Simulation summary

| crystal | space group | theory | directionally averaged Drude plasma energy [eV] |
|---|---|---|---|
| ZrNiP | Pnma, orthorhombic | PBEsol, from the Fermi surface | 2.44 |
| Ni3HgSnS2 | R-3m, rhombohedral | r2SCAN, from the Fermi surface | 2.09 |
| La4Zn3As8 | P-42m | r2SCAN+rVV10, from the Fermi surface | 4.49 |
| Mg5Ga3 | I4/mcm, tetragonal | r2SCAN, from the Fermi surface | 5.32 |
| cubic SrMoO3 | Pm-3m | r2SCAN, from the Fermi surface | 3.32 |
| Y2ThIrBr3 | P21/m, monoclinic | PBEsol, from the Fermi surface | 0.87 |
| Na3N | R-3m | r2SCAN+rVV10, from the Fermi surface | 4.57 |
| Hf2FeH2 | I4/mmm, tetragonal | r2SCAN, from the Fermi surface | 3.68 |
| HfZrPdN | Cmcm, orthorhombic | r2SCAN, from the Fermi surface | 3.73 |
| Sc5Zr5Si6 | Amm2, orthorhombic | r2SCAN, from the Fermi surface | 1.78 |
| CuTh2Te6 | Pm, monoclinic | r2SCAN+rVV10, from the Fermi surface | 3.82 |
| Nb3Te4 | P63/m, hexagonal | r2SCAN+rVV10, from the Fermi surface | 1.61 |
| Al8C3N4 | R-3m | r2SCAN+rVV10, from the Fermi surface | 2.00 |
| Ca2Tl9N | P-3m1, trigonal | r2SCAN+rVV10, from the Fermi surface | 4.31 |
| Pt3Tl2Pb | P6/mmm | r2SCAN+rVV10, from the Fermi surface | 5.49 |
| CrSi2-type WAl2 | P6222 | r2SCAN, from the Fermi surface | 2.69 |